Computed values

Q: What does PBEsol give for a tetragonal ordered Zr0.25Ti0.75N(100) slab (I4/mmm, No. 139) (film thickness 8.6 Å)?
A: The D(E) averaged from about 0.2 eV below to about 0.2 eV above EF is 0.490 states/eV per atom.

Q: What does MS2 give for a cubic tellurium(311) slab (Pm-3m, No. 221) (film thickness 9.5 Å) (remark: doubtful)?
A: The D(E) averaged from about 0.2 eV below to about 0.2 eV above EF is 0.395 states/eV per atom.

Task: estimate the HSE06 result for LaScNi2Ga2 (P-3m1).
Answer: D(E) averaged from about 0.2 eV below to about 0.2 eV above EF 0.678 states/eV per atom

Q: What does BEEF-vdW give for Rb4Hg2O (C2/m)?
A: The D(E) averaged from about 0.2 eV below to about 0.2 eV above EF is 0.380 states/eV per atom.